Simulation summary

ordered PbTe₀.₂₅Se₀.₇₅ (Pm3̄m); PET-MAD-S 1.6 (machine-learned potential); energy of mixing from PbTe and PbSe in the Fm-3m structure 29.81 meV/atom
Li₂N₂Sn(101̄1) surface (P3̄m1), 10.0 Å thick film; DFT-PBEsol; ionization potential 3.05 eV
FePdV₂ (P4/mmm), Va_Fe⁰ defect, simulation box of 32 atoms; DFT-PBE; mean outward shift of the defect site's first shell of neighbours -0.019 Å; largest shift of a host atom 0.123 Å
CN₃Ti₂Zr₂ (R3m), Va_N⁰ defect (next to 6 Ti), pure-element reservoirs, 32-atom supercell; DFT-PBEsol; defect formation energy 2.68 eV
Ca₂OSb₂Sr₂ (Imm2), Va_Sr⁰ defect (10-fold site), simulation box of 35 atoms; DFT-PBE (remark: doubtful: the moment doesn't fit the electron count, so bands are partly filled on this k-mesh); net spin moment of the cell 0.748 μB; largest spin moment on one atom 0.112 μB
GePtS₂Se₂ (P2/m), 2D sheet, layer number N = 1; DFT-PBEsol; electron affinity 4.83 eV
C₂Li₄N₃P(110) surface (Amm2), 6.0 Å thick film; DFT-PBE; theoretical smallest direct gap 2.973 eV
Al₄NiTi (Amm2), Al_Ni⁰ defect, pure-element reservoirs, 36-atom supercell; DFT (LDA) (remark: doubtful: it includes the strain energy of another functional's geometry); defect formation energy 0.61 eV
AuSbTe₂(112̄0) surface (R3m), 8.3 Å thick film; DFT-PBE; work function 5.02 eV
ordered Mg₀.₅Cd₀.₅Se (P3m1), P_Se defect (next to 1 Cd and 3 Mg), 25% P doping; DFT-PBE (remark: doubtful); net spin moment of the cell 0.250 μB; largest spin moment on one atom 0.095 μB
In₃Ni₂(0001) surface (P3̄m1), 10.6 Å thick film; WC; density of states within about 0.2 eV of the Fermi level 0.468 states/eV per atom
Al₅As₃PSb (P1), Va_Al⁰ defect (next to 1 As, 1 P and 2 Sb), pure-element reservoirs, 30-atom supercell; MACE-MPA-0+D3(BJ) (machine-learned potential); defect formation energy 2.10 eV
NaLiH2 (P4/mmm); DFT-PBEsol; mean electron mass 0.44 electron masses
S₃SeSnV (P2₁/m); DFT-PBE; density of states within about 0.4 eV of the Fermi level 0.567 states/eV per atom; spin polarisation near the Fermi level 50.36 %; largest spin moment on one atom 1.058 μB
indium metal, (111) slab, approx. thickness 9 Å, Ta instead of the outermost In; DFT-PBEsol; mean distance to the nearest neighbour 2.866 Å; height between the outermost atoms 6.636 Å; distance from a replaced site to the nearest atom of the rest of the film 2.762 Å
delta′-Ti2N (I41/amd), (110) surface, 10.2 Å film; PW91; density of states at the Fermi level 0.761 states/eV per atom
Al₃As₃InP (Pm), Al_P⁰ defect, simulation box of 32 atoms; DFT-PBEsol; mean outward shift of the defect site's first shell of neighbours 0.155 Å; largest shift of a host atom 0.164 Å
rhombohedral tetraaluminium tricarbide(112̄0) surface, 6.7 Å thick film; rev-vdW-DF2 (remark: doubtful: it includes the strain energy of another functional's geometry); surface energy 2.03 J/m²
InN₆Sc₅ (C2/m); DFT-PBEsol; mean electron mass 0.25 electron masses
Co₂Fe₂Mn(001) surface (C2/m), 9.1 Å thick film; MEAM (force field); surface energy 2.18 J/m²
bcc elemental tantalum; PET-OMAD-S (machine-learned potential); shear modulus (Hill average) 25.75 GPa; Young's modulus (Hill average) 73.69 GPa; elastic constant C11 205.3 GPa; elastic constant C12 163.4 GPa; elastic constant C44 29.54 GPa; Poisson's ratio (Hill average) 0.431 [lab value: shear modulus 69 GPa (0 K), Young's modulus 190 GPa (bcc, 293 K), C11 261 GPa (bcc), C12 157 GPa (bcc), C44 81.8 GPa (single crystal, 298 K, adiabatic), Poisson's ratio 0.35 (body-centered cubic)]
Ba₂O₆SnTi (Amm2), Va_Sn⁰ defect, simulation box of 40 atoms; WC; theoretical widest gap near the Fermi level 2.489 eV; theoretical gap between filled and empty levels 0.000 eV
indium(II) telluride (I4/mcm), Br_Te defect, site fraction 1/16; vdW-DF-cx; theoretical gap between filled and empty levels 0.000 eV
anatase titanium(IV) oxide (I4₁/amd), Hᵢ⁰ defect, supercell size: 30 atoms, chemical potential limit: O-rich; DFT (LDA) (remark: doubtful: it includes the strain energy of another functional's geometry); defect formation energy -0.15 eV